Calculated properties

LDA predicts that the (100) surface of In5PAs3Sb (Imm2) (8.7 Å film) (remark: doubtful: it includes the strain energy of another functional's geometry) has a surface energy σ of 0.61 J/m^2. LDA predicts that the (10-10) surface of Co2Fe7 (P-3m1) (10.3 Å thick) (remark: doubtful: it includes the strain energy of another functional's geometry) has a surface energy σ of 3.74 J/m^2. LDA gives the (100) surface of AuNb4 (C2/m) (6.7 Å thick) (remark: doubtful: it includes the strain energy of another functional's geometry) a surface energy σ of 3.55 J/m^2. HISS predicts that the (101) surface of Fe4Rh5Cu (P4/mmm) (11.7 Å film) (remark: doubtful: it includes the strain energy of another functional's geometry) has a surface energy σ of 2.33 J/m^2. MS-B86bl gives the (11-20) surface of Au2InSb (P-6m2) (8.6 Å thick) (remark: doubtful: it includes the strain energy of another functional's geometry) a surface energy σ of 0.63 J/m^2. r2SCAN gives the (100) surface of Mo4TaTi2W2 (C2/m) (19.1 Å thick) a surface energy σ of 3.20 J/m^2. SevenNet-l3i5 (machine-learned potential) predicts that the (010) surface of HgZnS2 (Pmc21) (20.7 Å film) has a surface energy σ of 0.19 J/m^2. LDA predicts that the (0001) surface of Ge2Ni3 (R-3m) (6.1 Å thick) (remark: doubtful: it includes the strain energy of another functional's geometry) has a surface energy σ of 1.88 J/m^2. MACE-MPA-0+D3(BJ) (machine-learned potential) gives the (001) surface of LiTiSi2O6 (C2/c) (9.9 Å film) a surface energy σ of 1.64 J/m^2. PBEsol gives the (0001) surface of WNi3 (P63/mmc) (6.3 Å film) a surface energy σ of 2.54 J/m^2. r2SCAN predicts that the (100) surface of Ca2Pd3 (P4/mbm) (7.0 Å thick) has a surface energy σ of 1.03 J/m^2. PBEsol gives the (11-20) surface of InNiO3 (R3c) (7.8 Å film) a surface energy σ of 1.15 J/m^2. PBEsol gives the (110) surface of Al2IrV (Fm-3m) (4.3 Å thick) a surface energy σ of 2.15 J/m^2. r2SCAN+SOC gives the (10-10) surface of Ca3Ge2In3Ir (P-62m) (19.0 Å thick) (remark: doubtful: it includes the strain energy of another functional's geometry) a surface energy σ of 0.95 J/m^2. HSE06 predicts that the (110) surface of Sc3Zn2Ga (P4/mmm) (7.0 Å film) (remark: doubtful: it includes the strain energy of another functional's geometry) has a surface energy σ of 1.41 J/m^2. r2SCAN gives the (11-20) surface of La2CoSi (R3m) (8.1 Å film) a surface energy σ of 0.98 J/m^2.